{"compound": "substitutional Ga at the Nb site 4.1 Å below the Si-terminated NbSi2(10-12) surface", "method": "RPBE on rescaled rev-vdW-DF2 geometries", "remark": "the same calculation in rev-vdW-DF2 missed its lab check on pure metals", "substitution energy (Ga taken from gaseous GaH3 minus 3/2 H2, Nb returned to solid Nb) [eV]": 2.64}
{"compound": "clean Mo(110)", "system": "reaction Ru(tmm)(CO)3 → C7H5O3Ru* + H* (by C-H scission; Ru(tmm)(CO)3 = tricarbonyl(trimethylenemethane)ruthenium) at a full inhibitor layer of acetylacetone (enol) (bound by Hacac → C5H7O2* + ½ H2; 3.3 per nm²), less one molecule per cell,, at a gas pressure of 10 Pa, in a 1.54 nm² simulation cell", "method": "transition-state theory on rev-vdW-DF2//r2SCAN+rVV10", "remark": "not checked against measurements; assumes that the H is carried off; with estimated vibrations", "log10 of the net rate per site in s⁻¹, ignoring competing reactions (150 °C)": -4.6, "log10 of the net rate per site in s⁻¹, ignoring competing reactions (250 °C)": -4.4, "log10 of the net rate per site in s⁻¹, ignoring competing reactions (350 °C)": -4.1}
{"compound": "m-hafnium dioxide", "system": "Ir_Hf, total spin moment of 1 μB in the -4 charge state and 0 μB in the -5 charge state, with a metastable structure in the -4 charge state", "method": "HISS", "remark": "it has rearranged away from the named sites; one charge is never the lowest (negative U); an unsure charge correction", "mass-weighted displacement ΔQ between the charge states (-4/-5) [amu^½ Å]": 3.51, "largest displacement of an atom between the charge states (-4/-5) [Å]": 0.16}
{"compound": "amorphous gallium-zinc oxide (2:1 Ga:Zn)", "system": "O atom (bonded to 2 Ga and 2 Zn; to 2 Ga and 1 Zn without the defect; 2.82 Å from the defect) at an O vacancy (charge +2; the missing O was bonded to 2 Ga and 2 Zn; nearest metals Ga at 1.8 Å, Zn at 2.3 Å, Zn at 2.6 Å, Ga at 2.6 Å and Zn at 3.0 Å)", "method": "HSE06 on r2SCAN geometries", "remark": "such values missed their lab check; a learned potential made the glass; includes a lasting rearrangement of the glass", "quadrupole coupling C_Q of ¹⁷O [MHz]": -3.04}
{"compound": "S on Se's site in free-standing monolayer 2H-MoSe2", "method": "DFT-HSE06", "remark": "such sites, shapes and spins missed their lab check", "net spin moment (charge 0) [μB]": 0.0, "distance from the S atom to its nearest neighbour, Mo (charge 0) [Å]": 2.39, "Bader charge of the S atom (charge 0) [e]": -0.72}
{"compound": "CaAuSn", "space_group": "Imm2", "system": "r2SCAN structure, axes a < b < c", "method": "LAK", "product ρλ of resistivity and mean free path (constant mean free path, along a) [×10⁻¹⁶ Ω m²]": 32.8, "product ρλ of resistivity and mean free path (constant mean free path, along b) [×10⁻¹⁶ Ω m²]": 17.3, "product ρλ of resistivity and mean free path (constant mean free path, along c) [×10⁻¹⁶ Ω m²]": 40.8, "product ρλ of resistivity and mean free path (constant mean free path, from the conductivity's mean over directions) [×10⁻¹⁶ Ω m²]": 26.6}
{"compound": "reaction Ti(C2H4)CpCl2* → TiCpCl2* + C2H4* on Al-terminated γ-TiAl(110)", "method": "harmonic transition-state theory on r2SCAN+rVV10//rev-vdW-DF2", "remark": "the same calculation in rev-vdW-DF2 missed its lab check on barriers; the slab's lower magnetic state isn't used", "log10 of the forward rate constant in s⁻¹ (200 °C)": 7.6, "log10 of the forward rate constant in s⁻¹ (300 °C)": 8.6, "log10 of the forward rate constant in s⁻¹ (400 °C)": 9.3}
{"compound": "amorphous indium-gallium oxide (1:1 In:Ga)", "system": "O atom (bonded to 1 In and 2 Ga; 3.88 Å from the defect) at interstitial H (charge -1; as H on metal; nearest metals Ga at 1.7 Å, In at 2.0 Å, Ga at 2.7 Å, In at 3.3 Å and In at 3.3 Å)", "method": "HSE06 on r2SCAN geometries", "remark": "such values missed their lab check; a learned potential made the glass; usually not the lowest form at this charge", "quadrupole coupling C_Q of ¹⁷O [MHz]": 6.10}
{"compound": "dissociative electron ionisation of isolated SO(OH) (products: SO, OH⁺, 2 e⁻)", "method": "ωB97M-V//ωB97X-D3(BJ)", "remark": "not checked against measurements", "thermochemical threshold energy at 0 K [eV]": 15.90}
{"compound": "Li_Ru substitutional defect in amorphous Ru50Ta50", "system": "mean of the per-site values", "method": "DFT-r2SCAN", "remark": "not checked against measurements; a learned potential made the glass; only 1 site gave a value; sites were chosen for an easy hop of the host's atom", "binding energy to a neighbouring Ru vacancy (positive if they attract) [eV]": -0.16, "barrier to hop into a neighbouring Ru vacancy [eV]": 0.43}
{"compound": "amorphous InGaZnO4 (cooled at 270 K/ps)", "system": "O atom (bonded to 2 Ga and 1 Zn; 2.75 Å from the defect) at interstitial H (charge -1; as H on metal; nearest metals Zn at 1.6 Å, In at 1.8 Å, Ga at 2.5 Å, Zn at 3.0 Å and In at 3.2 Å)", "method": "DFT-r2SCAN", "remark": "such values missed their lab check; a learned potential made the glass; usually not the lowest form at this charge", "quadrupole coupling C_Q of ¹⁷O [MHz]": 5.03, "field-gradient asymmetry η": 0.68}
{"compound": "wurtzite AlN with Li on 4.17% of the cation sites and Ti on 8.33% of the cation sites", "system": "stress-free, one quasi-random Al42Ti4Li2N48 cell, single domain", "method": "r2SCAN+rVV10", "remark": "not checked against measurements", "elastic constant C11 [GPa]": 367, "elastic constant C12 [GPa]": 136, "elastic constant C13 [GPa]": 114, "elastic constant C33 [GPa]": 325, "elastic constant C44 [GPa]": 112}
{"compound": "wurtzite AlN", "space_group": "P63mc", "system": "B on N's site", "method": "r2SCAN with HSE06 band edges", "remark": "an unsure finite-size correction; the host's gap may be too narrow", "transition level above valence band (+4/+3) [eV]": 1.17, "transition level below conduction band (+4/+3) [eV]": 4.43}
{"compound": "supported In cluster of 6 atoms on α-SiO2(101) (cristobalite) with 4.9 single SiOH/nm²", "system": "most stable cluster geometry obtained, surface reaction not included", "method": "HSE06+D3(BJ)//r2SCAN+rVV10", "remark": "the same calculation in r2SCAN+rVV10 missed its lab check", "binding energy per atom against isolated adatoms (positive if bound) [eV]": 0.95, "binding energy per atom against free atoms (positive if bound) [eV]": 1.71}
{"compound": "amorphous SiO2 on amorphous InGaZnO4 (model 2)", "system": "Si atom (bonded to 4 O at 1.61 to 1.62 Å; 6.1 Å into the amorphous SiO2 from the interface) in a stack", "method": "HSE06 ΔSCF", "remark": "atoms' shifts narrowly missed their lab check; one small model of the interface; the frozen core made Si's shifts 12% too large in test molecules", "core-level Si 2p binding-energy shift (relative to the mean line inside the amorphous SiO2) [eV]": 0.22}
{"compound": "CoSi2 (cobalt disilicide)", "space_group": "Fm-3m, #225", "system": "W_Co", "method": "PBEsol on r2SCAN geometries", "remark": "not checked against measurements", "solution energy (against bulk W and bulk Co) [eV]": 3.48}
{"compound": "clean Co(0001)", "system": "Ru atom (in C8H10O2Ru; bonded to 6 C, and to 2 Co of the surface) of the adsorbed product of the step Ru(dmbd)(CO)3 → Ru(dmbd)(CO)2* + CO* (dmbd = 2,3-dimethylbutadiene), adsorbed at an areal density of 1.19/nm²", "method": "r2SCAN ΔSCF on r2SCAN+rVV10 geometries", "remark": "not checked against measurements; the product may have lower forms; less sure for a transition metal in a compound", "core-level Ru 3d5/2 binding-energy shift (relative to Ru bonded to 7 C in gaseous Ru(dmbd)(CO)3, after adding the adsorbate-free surface's work function) [eV]": -2.36, "initial-state part of the Ru 3d5/2 shift (relative to Ru bonded to 7 C in gaseous Ru(dmbd)(CO)3, after adding the adsorbate-free surface's work function) [eV]": 0.19, "final-state (screening) part of the Ru 3d5/2 shift (relative to Ru bonded to 7 C in gaseous Ru(dmbd)(CO)3, after adding the adsorbate-free surface's work function) [eV]": -2.55}
{"compound": "A-lanthanum(III) oxide", "system": "Fe_La, most stable geometry for each charge state", "method": "DFT-HSE06", "remark": "the supercell may bias an open shell's anisotropy; not checked against measurements", "lowest principal value of the elastic dipole (positive if it expands the crystal) (charge +1, Fermi level at the valence band top) [eV]": -7.3, "middle principal value of the elastic dipole (positive if it expands the crystal) (charge +1, Fermi level at the valence band top) [eV]": -5.3, "highest principal value of the elastic dipole (positive if it expands the crystal) (charge +1, Fermi level at the valence band top) [eV]": 2.5}
{"compound": "bare Ru(0001)", "system": "reaction Ta(NMe2)5 → C10H29N5Ta* + H* (by C-H scission; Ta(NMe2)5 = pentakis(dimethylamido)tantalum) at a full inhibitor layer of acetylacetone (enol) (bound by Hacac → C5H7O2* + ½ H2; 2.5 per nm²), less one molecule per cell,, 1.57 nm² cell", "method": "r2SCAN+rVV10", "remark": "not checked against measurements; a product has no bond to the surface, and might desorb", "reaction energy (from the separated reactants to the adsorbed products) [eV]": -0.70}
{"compound": "sapphire (aluminium oxide)", "system": "As_O, charge -1, atom: O with 4 Al at 1.78 to 2.20 Å, 2.8 Å from the defect", "method": "HSE06 ΔSCF on r2SCAN geometries", "remark": "such values missed their lab check", "core-level O 1s binding-energy shift (relative to the perfect crystal) [eV]": -1.19}
{"compound": "SiO2 on Si(001) (model 2)", "system": "Si atom (bonded to 1 O at 1.69 Å and 3 Si at 2.35 to 2.45 Å; 1.7 Å from the defect's centre; 2.6 Å into the Si from the interface) at a regular Si-Si bond with added S (charge 0; 1.6 Å into the Si from the interface) in a stack", "method": "PBEsol ΔSCF on HSE06 geometries", "remark": "atoms' shifts narrowly missed their lab check; one small model of the interface; the passivant doesn't stay bonded at the defect; the named bond stays whole, and another breaks; the frozen core made Si's shifts 12% too large in test molecules", "core-level Si 2p binding-energy shift (relative to the mean line inside the Si without the defect) [eV]": 0.90, "initial-state part of the Si 2p shift (relative to the mean line inside the Si without the defect) [eV]": 0.67, "final-state (screening) part of the Si 2p shift (relative to the mean line inside the Si without the defect) [eV]": 0.23}
{"compound": "gas-phase dissociative ionization e⁻ + InMe2(CH2Ph) → InMe(CH2Ph)⁺ + CH3 + 2 e⁻", "method": "PBE0-D3(BJ)//ωB97X-D3(BJ)", "remark": "not checked against measurements", "thermochemical threshold energy at 0 K [eV]": 8.29}
{"compound": "MoP (molybdenum monophosphide)", "space_group": "P-6m2, #187", "system": "freestanding [10-10]-oriented nanowire, 1.2 nm in diameter,, 44 atoms per unit cell, composition Mo22P22", "method": "DFT-r2SCAN", "remark": "magnetic here, unlike the bulk, perhaps spuriously; functionals differ widely on its moments", "largest atomic magnetic moment [μB]": 1.34, "lowest atomic magnetic moment (negative if opposed to the largest) [μB]": -1.11, "net sum of the atomic magnetic moments (per 44-atom cell) [μB]": 2.41}
{"compound": "reaction cyclo[CH(SiH3)CHCHCHCH]* → (Cp)* + SiH3* on Si-terminated TaSi2(10-12)", "method": "harmonic transition-state theory on RPBE//rev-vdW-DF2", "log10 of the backward rate constant in s⁻¹ (300 °C, per site at unit coverages)": 6.7, "log10 of the reaction probability per collision from the gas (300 °C)": -8.2}